crystal	symmetry	system	functional	result
MgFe3C	R-3m	P substituting for C, 1 in 7	vdW-DF2	density of electronic states g(E) within roughly 0.4 eV on either side of the Fermi level 0.881 states/eV per atom; spin polarization near the Fermi level -39.63 %; total spin moment per cell 26.81 μ_B; largest single-site spin moment (m$_{max}$) 1.418 μ_B
tetragonal Zn$_4$Sc$_3$La	P4/mmm	Ta-for-Sc substitution (site 2 of 3), substituted fraction x = 1/12	rev-vdW-DF2	density of electronic states g(E) within roughly 0.4 eV on either side of the Fermi level 0.923 states/eV per atom
tetragonal AlCuRh$_2$	P4/mmm	-	vdW-DF2	density of electronic states g(E) within roughly 0.4 eV on either side of the Fermi level 0.825 states/eV per atom
monoclinic GaAg$_2$S$_3$	Cc	As-for-S substitution (site 3 of 3), substituted fraction x = 1/24	HSE	density of electronic states g(E) within roughly 0.4 eV on either side of the Fermi level 0.423 states/eV per atom
tetragonal AlCu$_2$Ta	P4mm	-	GGA-PBEsol	density of electronic states g(E) within roughly 0.4 eV on either side of the Fermi level 0.383 states/eV per atom
Nb5MoN6	P-31m	-	r²SCAN	density of electronic states g(E) within roughly 0.4 eV on either side of the Fermi level 0.340 states/eV per atom; mixing energy relative to MoN and NbN in the P63/mmc structure -12.98 meV/atom
tetragonal BiGaIn$_6$	P4/mmm	neutral antisite Bi on the Ga sublattice, 32-site supercell	DFT-LDA	density of electronic states g(E) within roughly 0.4 eV on either side of the Fermi level 0.488 states/eV per atom
MoNbS$_2$Se$_2$	-	As-for-S substitution (next to 1 Mo and 2 Nb) in a sheet, substituted fraction x = 1/12	HSEsol	density of electronic states g(E) within roughly 0.4 eV on either side of the Fermi level 0.310 states/eV per atom
monoclinic IrCo$_2$Mn$_3$Si$_6$	C2/m	-	r²SCAN	density of electronic states g(E) within roughly 0.4 eV on either side of the Fermi level 0.293 states/eV per atom; Hill shear modulus 102.0 GPa; Hill-averaged Young's modulus 270.1 GPa; mixing energy relative to MnCoSi$_2$ and MnIrSi$_2$ in the P4/mmm structure 14.97 meV/atom; Poisson's ratio (Hill) 0.324; polycrystalline longitudinal sound velocity 6.919 km s⁻¹
AlB2-type zirconium diboride	P6/mmm	Co-for-Zr substitution, substituted fraction x = 1/8	LDA+SOC	density of electronic states g(E) within roughly 0.4 eV on either side of the Fermi level 0.259 states/eV per atom; total spin moment per cell 1.425 μ_B; largest single-site spin moment (m$_{max}$) 1.164 μ_B; max. abs. orbital moment on a single atom 0.071 μ_B
monoclinic ordered Sn$_{0.6}$Ge$_{0.4}$	Cm	Si-for-Ge substitution (next to 4 Ge and 4 Sn), with 25% silicon	MVS	density of electronic states g(E) within roughly 0.4 eV on either side of the Fermi level 0.367 states/eV per atom
Ba2SrPd9	C2/m	neutral Sr interstitial, 36-atom cell	r²SCAN	density of electronic states g(E) within roughly 0.4 eV on either side of the Fermi level 0.535 states/eV per atom